Sc on Hf's site near the interface of monoclinic HfO2(001) on amorphous SiO2, 1.1 Å into the monoclinic HfO2 from interface 2, at a site bonded to 7 O
functional: HSE06 hybrid DFT
remark: one site in one model
net spin moment of the cell at charge 0: 1 Bohr magnetons
shortest bond length of the Sc atom, to O, charge state 0: 1.913 Å
IAO partial charge on Sc (charge state 0): 1.40 e
max. Hirshfeld spin per atom (O, q = 0): 0.49 Bohr magnetons

interstitial C near the interface of nitrided SiO2 on the polar faces of 4H-SiC, 0.6 Å into the amorphous SiO2 from interface 2, the C face, (000-1), of 4H-SiC against nitrided SiO2, bonded to 1 C + 3 Si at charge +2, bonded to 1 C + 2 Si at charge -4
functional: HSE06 hybrid DFT
remark: one site in one model
net spin moment of the cell at charge 0: 0.00 Bohr magnetons
shortest bond length of the C atom, to O, charge state 0: 1.220 Å
IAO partial charge on C (charge state 0): 0.05 e